## LaIn3Cu4O8 [R-3m]
vdW-DF results
remark: doubtful: it includes the strain energy of another functional's geometry
LaCuO2–InCuO2 mixing energy (R-3m endmembers as reference): 47.31 meV per atom